Computed values

| crystal | space group | system | method | frequency of the lowest Γ-point optical mode (negative values denote imaginary frequencies) [cm-1] |
|---|---|---|---|---|
| Zr4CdGa | I422 | -1% uniaxial strain along [110] | HSE | 98.60 |
| Al2Hg2Sr | I4/mmm | - | MACE-MPA-0 (machine-learned potential) | 41.06 |
| 2H β-gallium(II) selenide | - | - | rVV10 | 17.61 |
| Mg5S4Te | I-4m2 | +2.25% biaxial strain in the (001) plane | GGA-PBEsol | 51.21 |